Computed values

Crystal; Symmetry; System; Theory; Remark; Result; experimental value
ScZn3InO6; No. 160; under 2 GPa pressure; GGA-PBEsol; without LO-TO splitting; ω_max(Γ) 679 cm⁻¹; -
BeCd2Te3; No. 156; -; GGA-PBEsol; -; wavenumber of the lowest-lying optical phonon at the Brillouin zone centre (negative if imaginary) 20.68 cm⁻¹; -
W3MoN4; No. 156; -; GGA-PBEsol; -; ΔEf -0.23 eV atom⁻¹; -
Al4N3P; No. 215; -; GGA-PBEsol; -; ΔEf -1.00 eV atom⁻¹; -
La2CoNiO6; No. 148; +3.6% [11-20]/[1-100] shear strain; r2SCAN+SOC; -; "largest atomic spin magnetic moment 1.430 Bohr magnetons; maximum magnitude of the site-projected orbital moment 0.068 Bohr magnetons"; -
Cu3Ni4Ge2; No. 164; -; r²SCAN; without LO-TO splitting; ω_max(Γ) 253 cm⁻¹; -
wurtzite ZnS; P63mc; +0.75% shear strain between [0001] and [1-100]; HSE; -; calculated band-gap energy 3.45 eV; unstrained ZnS (2H, P63mc): band gap = 3.91 eV (2 K, gap at Gamma)
CaMgZn2Bi2N6; No. 1; -; r²SCAN; -; average bond length from Zn to its 4 closest atoms 2.046 Å; -
Li2Mg2SbAs; No. 99; -; r²SCAN; -; CBM effective mass 0.34 m_e; -
Ga3Al4N7; No. 160; -; HSE; -; calculated direct gap Eg,dir 3.958 eV; -
KLu2FeO6; No. 148; -; HISS; -; average volume per atom 13.5 Å³/atom; -
1T-TaSe2; No. 164; -; rVV10; -; "N(E) within ~0.2 eV of EF 0.555 states/eV per atom; average vF 4.922 10⁵ m/s"; -
palmierite-type Ba3P2O8; -; +4.5% [1-100]/[11-20] shear strain; GGA-PBEsol; -; calculated band-gap energy 5.31 eV; -
Cs5RbAu2Br4; C2; -; r²SCAN; -; average volume per atom 47.5 Å³/atom; -
Ba2AuO2Br; No. 166; -; GGA-PBEsol; -; εs 9.0; -
In4NAs2Sb; No. 160; -; HSE; -; N(E) within ~0.2 eV of EF 0.097 states/eV per atom; -